Computed values

r2SCAN meta-GGA run on La₃Pt₄Ga₂ (space group C2/m) finished: colour CIELAB (L*) = 75, colour CIELAB (a*) = 3, colour CIELAB (b*) = 5, colour CIELAB (C*) = 6
r2SCAN meta-GGA run on Ba₂AgZn₃Ge₄ (space group P-4m2) finished: colour CIELAB (L*) = 74, colour CIELAB (a*) = 1, colour CIELAB (b*) = -4, colour CIELAB (C*) = 4
r²SCAN+rVV10 run on Nb₂PdSe₆ (space group C2/m) finished: colour CIELAB (L*) = 68, colour CIELAB (a*) = 1, colour CIELAB (b*) = 0.00, colour CIELAB (C*) = 1
r2SCAN meta-GGA run on Ba₂Ni₃Ge₂ (space group Pmma) finished: colour CIELAB (L*) = 75, colour CIELAB (a*) = 0.00, colour CIELAB (b*) = 4, colour CIELAB (C*) = 4
r2SCAN meta-GGA run on Sr₂RhCuZn₆ (space group Fm-3m) finished: colour CIELAB (L*) = 72, colour CIELAB (a*) = 3, colour CIELAB (b*) = -8, colour CIELAB (C*) = 9
r2SCAN meta-GGA run on Sr₂PdP₂ (space group C2/m) finished: colour CIELAB (L*) = 63, colour CIELAB (a*) = 0.00, colour CIELAB (b*) = 1, colour CIELAB (C*) = 1
r2SCAN meta-GGA run on ThCr₂Ge₂ (space group I4/mmm) finished: colour CIELAB (L*) = 75, colour CIELAB (a*) = 3, colour CIELAB (b*) = -2, colour CIELAB (C*) = 4
r2SCAN meta-GGA run on Mg7Ga2Al2 (space group C2/m) finished: colour CIELAB (L*) = 93, colour CIELAB (a*) = 0.00, colour CIELAB (b*) = 0.00, colour CIELAB (C*) = 0.00
r2SCAN meta-GGA run on La₂RhZn₇ (space group P-4m2) finished: colour CIELAB (L*) = 82, colour CIELAB (a*) = 3, colour CIELAB (b*) = 3, colour CIELAB (C*) = 4
r2SCAN meta-GGA run on Y₄NiZn₃ (space group P4/mmm) finished: colour CIELAB (L*) = 73, colour CIELAB (a*) = 1, colour CIELAB (b*) = 0.00, colour CIELAB (C*) = 1
r2SCAN meta-GGA run on LaMgAg₄In₂ (space group R-3m) finished: colour CIELAB (L*) = 78, colour CIELAB (a*) = 4, colour CIELAB (b*) = 2, colour CIELAB (C*) = 4
r2SCAN meta-GGA run on Sc₄TiAu₅ (space group P4/mmm) finished: colour CIELAB (L*) = 67, colour CIELAB (a*) = 12, colour CIELAB (b*) = 12, colour CIELAB (C*) = 17
r2SCAN meta-GGA run on NiPdAuZn (space group F-43m) finished: colour CIELAB (L*) = 79, colour CIELAB (a*) = -3, colour CIELAB (b*) = 0.00, colour CIELAB (C*) = 3
r²SCAN+rVV10 run on Ba₂RhN (space group P4/mmm) finished: colour CIELAB (L*) = 76, colour CIELAB (a*) = -2, colour CIELAB (b*) = 11, colour CIELAB (C*) = 12
r2SCAN meta-GGA run on LuSn₂ (space group Cmcm) finished: colour CIELAB (L*) = 80, colour CIELAB (a*) = 1, colour CIELAB (b*) = 3, colour CIELAB (C*) = 3
r²SCAN+rVV10 run on Ca₂SnBi (space group P4/mmm) finished: colour CIELAB (L*) = 78, colour CIELAB (a*) = 11, colour CIELAB (b*) = 14, colour CIELAB (C*) = 18